Calculated properties

NaO2H3 (Cc) by a learned potential, on a structure that the potential relaxed and DFT didn't => volume by a learned potential, on a structure that it relaxed and DFT didn't 9.14 Å³ per atom, formation energy by a learned potential, on a structure that it relaxed and DFT didn't -1.331 eV per atom, energy above rivals by a learned potential, on a structure that it relaxed and DFT didn't 9 meV per atom [experiment: NaO2H3 (Pbca): formation enthalpy = -732.7 kJ/mol (298 K)]
C15 SrPt₂ by isotropic Eliashberg theory in PBEsol => superconducting temperature by isotropic Eliashberg theory 0.9 K [experiment: superconducting temperature = 0.7 K (C15)]
Ni2 P2 Sr1 Yb1 (P6₃/mmc, No. 194) by r2SCAN meta-GGA => largest atomic moment 0.38 μB, magnetisation 0.00 T, size of the spin polarisation at Fermi level 0.0 %, lead of parallel spins over the best other order -7 meV per magnetic atom
Al1 Mo1 O4 (C2/m, No. 12) by r2SCAN+D4 => calculated band gap 1.2 eV
Se8 Ti5 (C2/m, No. 12) by r2SCAN+D4 (remark: the magnetic order is undecided) => net magnetic moment 0.0 μB per atom
Ba2HfSnO6 (P4/mmm) by a calculation of effective masses (r2SCAN on HSE06's structure, without spin-orbit coupling) => mean hole mass 2.00 mₑ, density-of-states mass of the electrons 0.41 mₑ, electron mass in the lightest direction 0.34 mₑ, electron mass in the heaviest direction 0.53 mₑ, electrons' distance to the next band at their edge 1.05 eV, density-of-states mass of the holes 5.41 mₑ
B1 Be1 La1 O4 (P2₁/c, No. 14) by r2SCAN meta-GGA => volume 12 Å³ per atom
CuC₆N₄H₈ (Fdd2, No. 43) by HSE06, on the structure from r2SCAN, of the electrons alone, at long wavelengths => birefringence in HSE06 0.108, refractive index in HSE06 1.626